First-principles data

the Boltzmann equation for a metal (on r2SCAN's electron-phonon coupling, with PBEsol's spin-orbit correction) gives In3Nb12Ta [Fm-3] (spin-orbit: if heavy) an electron-phonon resistivity ρe-ph at T = 300 K of 155.01 uOhm cm, a phonon-limited resistivity at 300 K along the most conductive direction (r2SCAN, with any spin-orbit correction) of 155.01 uOhm cm, a resistivity anisotropy ρ_max/ρ_min (r2SCAN, with any spin-orbit correction) of 1.00, an electronic mean free path ℓ at T = 300 K from r²SCAN, with any spin–orbit coupling correction included of 1.1 nm, a Drude momentum relaxation time of electrons at 300 K in r2SCAN, with any spin-orbit coupling correction included of 3.6 fs and a r2SCAN resistivity of a square wire of width 8 nm at 300 K, including any spin-orbit correction of 169.1 uOhm cm. phonons alone in r2SCAN, at 300 K predicts that AlSc3B4 [P-6m2] (spin-orbit: if heavy) has an electron-phonon resistivity ρe-ph at T = 300 K of 23.27 uOhm cm and an electronic mean free path ℓ at T = 300 K from r²SCAN, with any spin–orbit coupling correction included of 5.5 nm.